Simulation summary

Formula & Symmetry & Method & Result \\
\hline
Fr5AgCl4 & I4/mmm & r2SCAN+rVV10 & Fr–Cl nearest-neighbor distance 3.51 Å; Fr–Ag nearest-neighbor distance 3.57 Å \\
K5US5 & #12 & r2SCAN+rVV10 & U–S nearest-neighbor distance 2.58 Å; K–S nearest-neighbor distance 2.99 Å \\
RbAl(SeO4)2 & #164 & r2SCAN & Se–O nearest-neighbor distance 1.61 Å; Al–O nearest-neighbor distance 1.88 Å; Rb–O nearest-neighbor distance 3.12 Å \\
UAu2Al2 & #129 & r2SCAN & Au–Al nearest-neighbor distance 2.49 Å; U–Al nearest-neighbor distance 3.30 Å \\
Li3V5O8 & #12 & r2SCAN+U & V–O nearest-neighbor distance 2.03 Å; Li–O nearest-neighbor distance 2.13 Å \\
Ta3Nb2Fe2 & #139 & r2SCAN & Ta–Fe nearest-neighbor distance 2.68 Å; first-neighbor distance r(Nb–Nb) 2.78 Å \\
C12H16CoN2O8 & Imm2 & r2SCAN+rVV10 & H–O nearest-neighbor distance 0.98 Å; H–C nearest-neighbor distance 1.08 Å; C–O nearest-neighbor distance 1.26 Å; N–C nearest-neighbor distance 1.34 Å; first-neighbor distance r(C–C) 1.39 Å; Co–O nearest-neighbor distance 2.05 Å \\
LaMnRuAs2 & #119 & r2SCAN & Mn–As nearest-neighbor distance 2.48 Å; Ru–As nearest-neighbor distance 2.48 Å; La–As nearest-neighbor distance 3.23 Å \\
Hf2ZrAl & #123 & r2SCAN & first-neighbor distance r(Hf–Hf) 3.07 Å; Zr–Al nearest-neighbor distance 3.07 Å \\
MnNi2Pt3 & #65 & r2SCAN & Ni–Pt nearest-neighbor distance 2.62 Å; Mn–Pt nearest-neighbor distance 2.66 Å \\
Co3Ga2Al & #123 & r2SCAN & Co–Ga nearest-neighbor distance 2.46 Å; Co–Al nearest-neighbor distance 2.47 Å \\
Cs2Rb2RhO4 & #12 & r2SCAN & Rh–O nearest-neighbor distance 1.92 Å; Rb–O nearest-neighbor distance 2.88 Å; Cs–O nearest-neighbor distance 2.94 Å \\
Ca5Ag3 & #140 & r2SCAN & first-neighbor distance r(Ag–Ag) 2.81 Å; Ca–Ag nearest-neighbor distance 3.14 Å \\
Ni3Pt2Cu3 & #47 & r2SCAN & Ni–Pt nearest-neighbor distance 2.57 Å; Ni–Cu nearest-neighbor distance 2.58 Å; Pt–Cu nearest-neighbor distance 2.58 Å \\
TiCoZn & #63 & r2SCAN & first-neighbor distance r(Zn–Zn) 2.46 Å; Co–Zn nearest-neighbor distance 2.49 Å; Ti–Co nearest-neighbor distance 2.52 Å \\
CsTl(SO4)2 & #147 & r2SCAN & S–O nearest-neighbor distance 1.45 Å; Tl–O nearest-neighbor distance 2.24 Å; Cs–O nearest-neighbor distance 3.14 Å \\
Rb2PbP2O7 & #15 & r2SCAN & P–O nearest-neighbor distance 1.51 Å; Pb–O nearest-neighbor distance 2.53 Å; Rb–O nearest-neighbor distance 2.85 Å \\
LiCoP2O7 & #4 & r2SCAN+U & P–O nearest-neighbor distance 1.51 Å; Co–O nearest-neighbor distance 1.89 Å; Li–O nearest-neighbor distance 1.94 Å \\
Rb2Ce2TiS6 & #12 & r2SCAN+rVV10 & Ti–S nearest-neighbor distance 2.48 Å; Ce–S nearest-neighbor distance 2.81 Å; Rb–S nearest-neighbor distance 3.28 Å \\
FrCeAuTe3 & #63 & r2SCAN+rVV10 & Au–Te nearest-neighbor distance 2.74 Å; Ce–Te nearest-neighbor distance 3.06 Å; Fr–Te nearest-neighbor distance 3.86 Å \\
Na2ZnGeS4 & #82 & r2SCAN & Ge–S nearest-neighbor distance 2.22 Å; Zn–S nearest-neighbor distance 2.33 Å; Na–S nearest-neighbor distance 2.73 Å \\
SrAgTe2 & #139 & r2SCAN+rVV10 & Ag–Te nearest-neighbor distance 2.91 Å; first-neighbor distance r(Te–Te) 3.26 Å; Sr–Te nearest-neighbor distance 3.33 Å \\
ZrAg2Au & #119 & r2SCAN & first-neighbor distance r(Ag–Ag) 2.90 Å; Zr–Ag nearest-neighbor distance 2.90 Å; Zr–Au nearest-neighbor distance 2.90 Å \\
Ba8Bi3SbBr4 & #166 & r2SCAN+rVV10 & Ba–Sb nearest-neighbor distance 3.42 Å; Ba–Bi nearest-neighbor distance 3.44 Å; Ba–Br nearest-neighbor distance 3.52 Å \\